Calculated properties

According to r2SCAN+rVV10, the cesium gold iodide Cs3Au2I7 (I4/mmm) has a permittivity at 633 nm (ε1) of 0.65 and a permittivity at 633 nm (ε2) of 3.6.